Computed values

Pd<sub>4</sub>Ni<sub>4</sub>Ge<sub>5</sub>Si<sub>3</sub> [Pm] by BEEF-vdW => near-Fermi-level density of states (DOS, window half-width ≈ 0.4 eV) 0.315 states/eV per atom